Computed values

- Ga₂AlP₃ (P3m1, No. 156): LDA orientationally averaged effective hole mass (harmonic average) 0.235 m_0
- In₂GeSiO₇ (Cm, No. 8), (001)-plane biaxial strain: -1.5%: r2SCAN (remark: doubtful) orientationally averaged effective hole mass (harmonic average) 2.040 m_0
- NaNbSe₂ (P6₃/mmc, No. 194), (0001)-plane biaxial strain: +1.2%: PBE orientationally averaged effective hole mass (harmonic average) 0.740 m_0
- HfZr₂TiO₈ (Pm, No. 6), (001)-plane biaxial strain: -1.5%: PBEsol orientationally averaged effective hole mass (harmonic average) 3.040 m_0, energy difference ΔE with respect to the unstrained lattice 2.952 meV/atom, average in-plane stress (σxx + σyy)/2 (tensile > 0) -1.536 GPa
- Cs₂Se₅ (P2₁2₁2₁, No. 19): PBE orientationally averaged effective hole mass (harmonic average) 2.070 m_0
- ordered CdS₀.₈Se₀.₂ (R3m, No. 160), (101̄0)-plane biaxial strain: +0.8%: PBE+D3 orientationally averaged effective hole mass (harmonic average) 0.320 m_0
- BiScAl2O6 (I-42m), at 8 GPa: PBEsol orientationally averaged effective hole mass (harmonic average) 0.871 m_0
- GaBP2 (R3m): vdW-DF-C09 orientationally averaged effective hole mass (harmonic average) 0.266 m_0, polycrystalline shear modulus in the Voigt-Reuss-Hill approximation 77.94 GPa, isotropic Young's modulus in the Voigt–Reuss–Hill (VRH) scheme 188.7 GPa, elastic modulus C11 209.2 GPa, elastic modulus C12 50.67 GPa
- ordered Cd₀.₁₂₅Zn₀.₈₇₅Te (R3m, No. 160): PBE orientationally averaged effective hole mass (harmonic average) 0.282 m_0
- MgZnSn₂O₆ (R3, No. 146): PBE orientationally averaged effective hole mass (harmonic average) 2.253 m_0
- ordered Sc₀.₈₇₅Al₀.₁₂₅N (Fmm2, No. 42): PBEsol orientationally averaged effective hole mass (harmonic average) 0.362 m_0
- Tl₂SnGeCl₆ (Pm, No. 6): MS2 orientationally averaged effective hole mass (harmonic average) 1.091 m_0
- B₃NPAs (P3m1, No. 156): LDA orientationally averaged effective hole mass (harmonic average) 0.286 m_0
- CdHgZn₂S₄ (Cm, No. 8), (100)-plane biaxial strain: -1%: PBEsol orientationally averaged effective hole mass (harmonic average) 0.271 m_0, energy difference ΔE with respect to the unstrained lattice 1.724 meV/atom, average in-plane stress (σxx + σyy)/2 (tensile > 0) -1.131 GPa
- KCsClI (P4/mmm, No. 123), at p = 1 GPa: PBEsol (remark: doubtful) orientationally averaged effective hole mass (harmonic average) 0.848 m_0
- GeCO₄ (F4̄3m, No. 216): MS2 (remark: doubtful) orientationally averaged effective hole mass (harmonic average) 1.964 m_0
- MgCdZn₂Te₄ (Pm, No. 6), (001)-plane biaxial strain: -1.5%: PBE+D3 orientationally averaged effective hole mass (harmonic average) 0.245 m_0
- HfSnO₄ (P2₁/m, No. 11): PBEsol (remark: doubtful) orientationally averaged effective hole mass (harmonic average) 4.121 m_0
- Cd₃SeTe₂ (Imm2, No. 44), (010) in-plane biaxial strain of +1.5%, no out-of-plane cell relaxation: PBEsol orientationally averaged effective hole mass (harmonic average) 0.131 m_0, energy difference ΔE with respect to the unstrained lattice 4.081 meV/atom, average in-plane stress (σxx + σyy)/2 (tensile > 0) 1.449 GPa
- Sc5GaN6 (C2/m): PBEsol (remark: doubtful: the gap is so narrow that the bands may be inverted) orientationally averaged effective hole mass (harmonic average) 0.427 m_0
- Mg₃CdHgSSe₄ (Pm, No. 6), (001) in-plane biaxial strain of +2.4%, no out-of-plane cell relaxation: PBE orientationally averaged effective hole mass (harmonic average) 0.259 m_0
- MnTiO₃-I: WC (remark: not the ground state; doubtful) orientationally averaged effective hole mass (harmonic average) 2.320 m_0
- clinoenstatite-type MgGeO₃, at p = 6 GPa: PBE orientationally averaged effective hole mass (harmonic average) 2.004 m_0
- K₆ZnSe₄ (P6₃mc, No. 186), (0001)-plane biaxial strain: +1.5%: PBE orientationally averaged effective hole mass (harmonic average) 0.987 m_0, energy difference ΔE with respect to the unstrained lattice 1.603 meV/atom, average in-plane stress (σxx + σyy)/2 (tensile > 0) 0.533 GPa